Simulation summary

crystal & space group & system & theory & remark & result \\
\hline
monoclinic AlIn$_{2}$ & C2/c, No. 15 & $\mathrm{Ge_{Al}}$, site fraction 1/8 & r²SCAN & - & electronic density of states near the Fermi level (within about 0.4 eV) 0.404 states/eV per atom \\
trigonal Fe$_{2}$Si$_{3}$ & P$\bar{3}$m1, No. 164 & neutral $\mathrm{V_{Si}}$ (6-fold site), calculated in a cell of 30 atoms & r²SCAN & - & electronic density of states near the Fermi level (within about 0.4 eV) 0.535 states/eV per atom; spin polarization near E$_{F}$ -7.16 %; maximum spin magnetic moment on a single atom 1.331 μB \\
cubic Sn$_{4}$Pt$_{4}$Ba$_{3}$ & I$\bar{4}$3m, No. 217 & - & HISS & - & electronic density of states near the Fermi level (within about 0.4 eV) 0.512 states/eV per atom; G$_{VRH}$ 9.93 GPa; VRH-averaged elastic modulus E 28.56 GPa; C11 121.2 GPa; C12 53.92 GPa; C44 2.95 GPa \\
ZrTaNi4 & F-43m & - & LDA & - & electronic density of states near the Fermi level (within about 0.4 eV) 1.184 states/eV per atom \\
rhombohedral Al$_{6}$MnTa$_{6}$ & R$\bar{3}$m, No. 166 & - & GGA-PBEsol & not the ground state & electronic density of states near the Fermi level (within about 0.4 eV) 0.673 states/eV per atom; spin polarization near E$_{F}$ -7.76 %; maximum spin magnetic moment on a single atom 1.849 μB \\
tetragonal Ga$_{2}$Au$_{2}$Ba & I4/mmm, No. 139 & $\mathrm{Ag_{Au}}$, site fraction 1/10 & GGA-PBEsol & - & electronic density of states near the Fermi level (within about 0.4 eV) 0.533 states/eV per atom \\
Au & Fm-3m & In substituting for Au, 1 in 27 & OFR2 & doubtful & electronic density of states near the Fermi level (within about 0.4 eV) 0.266 states/eV per atom \\
monoclinic La$_{4}$MgCaSe$_{6}$ & P2/m, No. 10 & - & r²SCAN & - & electronic density of states near the Fermi level (within about 0.4 eV) 0.384 states/eV per atom \\
monoclinic Sc$_{5}$Te$_{8}$ & C2/m, No. 12 & - & WC & - & electronic density of states near the Fermi level (within about 0.4 eV) 0.298 states/eV per atom \\
InSb$_{2}$Te$_{4}$ & - & neutral $\mathrm{Te_{In}}$ in a sheet, calculated in a cell of 28 atoms & MS0 & - & electronic density of states near the Fermi level (within about 0.4 eV) 0.369 states/eV per atom \\
orthorhombic BiCu$_{4}$Ag$_{2}$AsSe$_{8}$ & Amm2, No. 38 & - & r²SCAN+D3(BJ)-ATM & - & electronic density of states near the Fermi level (within about 0.4 eV) 0.415 states/eV per atom; mixing enthalpy with respect to I$\bar{4}$2m AgCu$_{2}$AsSe$_{4}$ and I$\bar{4}$2m AgCu$_{2}$BiSe$_{4}$ 11.81 meV per atom \\
hexagonal NiY$_{2}$Ge$_{3}$ & P6/mmm, No. 191 & - & HSE06 & - & electronic density of states near the Fermi level (within about 0.4 eV) 0.289 states/eV per atom \\
trigonal CuCo & P3m1, No. 156 & - & vdW-DF-cx & - & electronic density of states near the Fermi level (within about 0.4 eV) 0.757 states/eV per atom; spin polarization near E$_{F}$ -52.06 %; maximum spin magnetic moment on a single atom 1.623 μB \\
cubic SnTi$_{3}$ & Pm$\bar{3}$m, No. 221 & $\mathrm{Au_{Sn}}$, site fraction 1/8 & HISS & - & electronic density of states near the Fermi level (within about 0.4 eV) 0.806 states/eV per atom \\
trigonal PtSeTe & P$\bar{3}$m1, No. 164 & neutral $\mathrm{V_{Pt}}$ (next to 3 Se and 3 Te), calculated in a cell of 36 atoms & rVV10 & - & electronic density of states near the Fermi level (within about 0.4 eV) 0.423 states/eV per atom \\
monoclinic Mn$_{2}$Pd$_{3}$Co$_{4}$ & C2/m, No. 12 & - & r²SCAN & - & electronic density of states near the Fermi level (within about 0.4 eV) 0.640 states/eV per atom; spin polarization near E$_{F}$ -57.44 %; maximum spin magnetic moment on a single atom 3.741 μB \\
tetragonal Al$_{3}$Ru$_{2}$Mg & P4/mmm, No. 123 & $\mathrm{Cu_{Mg}}$, site fraction 1/9 & r²SCAN+rVV10 & doubtful & electronic density of states near the Fermi level (within about 0.4 eV) 0.266 states/eV per atom \\
cubic CdCu$_{4}$Yb & F$\bar{4}$3m, No. 216 & - & v2-sregTM & doubtful & electronic density of states near the Fermi level (within about 0.4 eV) 0.490 states/eV per atom \\
orthorhombic dihafnium sulfide & Cmcm, No. 63 & - & r²SCAN & doubtful: the average over energy may be far from the value at the Fermi level itself, and can even change the other way & electronic density of states near the Fermi level (within about 0.4 eV) 0.432 states/eV per atom \\
cubic ordered Ba$_{0.5}$Sr$_{0.25}$Ca$_{0.25}$ & F$\bar{4}$3m, No. 216 & $\mathrm{Zr_{Ca}}$, site fraction 1/8 & r²SCAN & - & electronic density of states near the Fermi level (within about 0.4 eV) 1.411 states/eV per atom \\
orthorhombic Y$_{4}$CBiSb & Cmcm, No. 63 & - & HSEsol+SOC & - & electronic density of states near the Fermi level (within about 0.4 eV) 0.625 states/eV per atom \\
triclinic Sn$_{3}$SbBi$_{3}$ & P$\bar{1}$, No. 2 & $\mathrm{Al_{Sn}}$ (site 2 of 3), 8.33% Al-doped & GGA-PBEsol & - & electronic density of states near the Fermi level (within about 0.4 eV) 0.522 states/eV per atom \\
tetragonal CuMg$_{7}$O$_{8}$ & P4/mmm, No. 123 & neutral $\mathrm{V_{Mg}}$ (site 1 of 4), calculated in a cell of 32 atoms & TM & doubtful: a missing or small moment may come from starting with too little spin, or none & electronic density of states near the Fermi level (within about 0.4 eV) 0.052 states/eV per atom \\
cubic CoLaSrH$_{6}$ & F$\bar{4}$3m, No. 216 & - & r²SCAN+SOC & - & electronic density of states near the Fermi level (within about 0.4 eV) 0.100 states/eV per atom; largest absolute orbital contribution to an atom's magnetic moment 0.047 μB \\
tetragonal tungsten digermanide & I4/mmm, No. 139 & $\mathrm{Pb_{W}}$, 11.1% Pb-doped & r²SCAN & - & electronic density of states near the Fermi level (within about 0.4 eV) 0.265 states/eV per atom \\
orthorhombic Zr$_{2}$ScMg & Pmm2, No. 25 & neutral $\mathrm{Mg_{Sc}}$, calculated in a cell of 32 atoms & r²SCAN & - & electronic density of states near the Fermi level (within about 0.4 eV) 1.020 states/eV per atom \\
trigonal Al$_{3}$Cu & P$\bar{3}$m1, No. 164 & $\mathrm{In_{Al}}$ (site 5 of 7), 2.08% In-doped & r²SCAN-L & - & electronic density of states near the Fermi level (within about 0.4 eV) 0.363 states/eV per atom \\
tetragonal ordered Zr$_{0.5}$Ti$_{0.5}$IrCoZn & P$\bar{4}$m2, No. 115 & $\mathrm{Ta_{Ti}}$, site fraction 1/4 & GGA-PBEsol & doubtful: the average over energy may be far from the value at the Fermi level itself, and can even change the other way & electronic density of states near the Fermi level (within about 0.4 eV) 0.450 states/eV per atom \\
cubic SnRh$_{6}$Sb & Fm$\bar{3}$m, No. 225 & $\mathrm{In_{Sn}}$, site fraction 1/4 & r²SCAN & - & electronic density of states near the Fermi level (within about 0.4 eV) 0.917 states/eV per atom \\
hexagonal BiZr$_{2}$As & P6$_{3}$/mmc, No. 194 & $\mathrm{In_{Bi}}$, site fraction 1/8 & r²SCAN+SOC & - & electronic density of states near the Fermi level (within about 0.4 eV) 0.459 states/eV per atom \\
rhombohedral Hf$_{4}$BaS$_{8}$ & R$\bar{3}$m, No. 166 & - & GGA-PBEsol & - & electronic density of states near the Fermi level (within about 0.4 eV) 0.318 states/eV per atom \\
orthorhombic In$_{5}$FeY & Pmmm, No. 47 & - & r²SCAN & - & electronic density of states near the Fermi level (within about 0.4 eV) 0.374 states/eV per atom; maximum spin magnetic moment on a single atom 2.591 μB \\